compound	functional	Pt-N distance (new bond in the first product) [Å]	Pt-N Mayer bond order (new bond in the first product)	Hirshfeld charge on the Pt in the first product [e]	H-C distance (new bond in the second product) [Å]	H-C Mayer bond order (new bond in the second product)
gas-phase protolysis Pt(MeCp)(CH3)2(NH2) + NH3 → Pt(MeCp)(CH3)(NH2)2 + CH4	ωB97X-D3(BJ)	2.02	0.88	0.56	1.10	1.00